{"compound": "amorphous InGaZnO4 of low density (5.24 g/cm³)", "system": "In atom (bonded to 5 O; 3.28 Å from the defect) at an O vacancy (charge 0; the missing O was bonded to 1 In, 1 Ga and 1 Zn; nearest metals Ga at 1.5 Å, Zn at 1.7 Å, In at 2.3 Å, Zn at 3.0 Å and Zn at 3.2 Å)", "method": "LAK on r2SCAN geometries", "remark": "such values missed their lab check, which had only other elements; a learned potential made the glass; the structure isn't a minimum in HSE06", "nuclear quadrupole interaction constant C_Q(¹¹⁵In) [MHz]": -146}